non-crystalline SiO (atomic ratio Si:O = 33.3:66.7), Cl interstitial (Cl<sub>i</sub>), site-averaged, E<sub>F</sub> at the VBM, chemical potential referenced to molecular Cl<sub>2</sub> | r²SCAN (remark: the same calculation in HSE06 failed its lab check; a learned potential made the glass) | formation energy in charge state +1 0.30 eV | formation energy in charge state 0 1.02 eV | formation energy in charge state -1 3.55 eV
amorphous Ga2O3, interstitial Cl, mean over sites, Fermi level at the valence band's top, against Cl2 molecules | r²SCAN (remark: the same calculation in HSE06 failed its lab check; a learned potential made the glass) | formation energy in charge state +1 0.71 eV | formation energy in charge state 0 1.68 eV | formation energy in charge state -1 2.18 eV
non-crystalline ZnSnO (atomic ratio Zn:Sn:O = 20:20:60), Al substitutional on Zn (Al<sub>Zn</sub>), averaged over sites, Fermi level at the valence band maximum, referenced to fcc Al and hcp Zn | r²SCAN (remark: the same calculation in HSE06 failed its lab check; a learned potential made the glass) | formation energy in charge state +1 -5.06 eV
non-crystalline AlN (atomic ratio Al:N = 50:50), Au substitutional on Al (Au<sub>Al</sub>), averaged over sites, Fermi level at the valence band maximum, both Au and Al referenced to their fcc phases | r²SCAN (remark: the same calculation in HSE06 failed its lab check in oxides; a learned potential made the glass) | formation energy in charge state +1 7.04 eV | formation energy in charge state 0 7.14 eV | formation energy in charge state -1 7.93 eV | formation energy in charge state -2 9.12 eV